Computed values

Within DFT-LDA, Ni2B (#140) is found to have a lowest optical phonon frequency at Γ (imaginary shown as negative) of 154.6 1/cm. CaY2AlO (#123) was studied in SevenNet-0 (machine-learned potential), where its lowest optical phonon frequency at Γ (imaginary shown as negative) equals -107.5 1/cm. V8Au (#139) ((001) plane strained biaxially by -2%) was studied in PET-OMat-S (machine-learned potential), where its lowest optical phonon frequency at Γ (imaginary shown as negative) equals 116.3 1/cm. chalcopyrite ZnSiN2 was studied in GGA-PBEsol, where its lowest optical phonon frequency at Γ (imaginary shown as negative) equals 178.8 1/cm, its one-third of the trace of the high-frequency dielectric tensor equals 5.264, its static refractive index n(0) averaged over directions equals 2.294 and its double refraction (n_e − n_o) equals -0.033. As measured, ZnSiN2 (Pna21) has a refractive index of 2.179 (film, at 676.4 nm, in the basal plane, TE min guided mode, assumed to be n_x). ordered Ba0.5Sr0.5ScS3 (#8) was studied in GGA-PBEsol, where its lowest optical phonon frequency at Γ (imaginary shown as negative) equals 72.12 1/cm, its one-third of the trace of the high-frequency dielectric tensor equals 6.593 and its static refractive index n(0) averaged over directions equals 2.568. wurtzite CdS (uniaxial [1-100] strain of -2.25%, laterally clamped) was studied in HISS+SOC, where its lowest optical phonon frequency at Γ (imaginary shown as negative) equals 44.27 1/cm. MgRuO4 (Pnc2) (+1.6% biaxial strain in the (001) plane) was studied in GGA-PBEsol, where its lowest optical phonon frequency at Γ (imaginary shown as negative) equals 154.5 1/cm. LaCuSe2 (#51) was studied in GGA-PBEsol, where its lowest optical phonon frequency at Γ (imaginary shown as negative) equals 27.16 1/cm. Within DFT-LDA, ZrTiTe4 (P2/m) is found to have a lowest optical phonon frequency at Γ (imaginary shown as negative) of 83.18 1/cm. TiNb2WN4 (Pmm2) was studied in GGA-PBEsol, where its lowest optical phonon frequency at Γ (imaginary shown as negative) equals 159.9 1/cm, its electron-phonon coupling constant λ equals 0.182 and its electronic mean free path ℓ at 300 K equals 12.37 nm. Within MACE-MPA-0 (machine-learned potential), Al3B2NAs4 (#160) (with the lattice vectors of Ga3B2NAs4) is found to have a lowest optical phonon frequency at Γ (imaginary shown as negative) of 48.01 1/cm. ordered In0.75Al0.25Sb0.25P0.25As0.5 (#8) was studied in DFT-LDA, where its lowest optical phonon frequency at Γ (imaginary shown as negative) equals 35.82 1/cm.